formula; system; method; remark; adsorption energy before reaction, E(adsorbed) − E(separated) [eV]; net reaction energy including product desorption, from separated reactants to separated products [eV]; energy of the adsorbed products relative to the separated reactants, before desorption [eV]; product desorption energy [eV]
Cl-covered Si(110); "reaction PH3(g) + Cl* → PH2* + HCl(g) (exchange with a surface group; the two bonds swap partners) at a surface Si atom, A = 1.25 nm² per surface cell"; ωB97M-V//r2SCAN+rVV10; "not checked against measurements; includes the strain of a crowded layer"; -0.20; 0.48; 0.31; 0.16